{"formula": "CaSn2Se3", "sg": "Immm", "xc": "SOGGA", "remark": "doubtful: the gap is so narrow that the bands may be inverted", "CBM effective mass [m₀]": 0.15}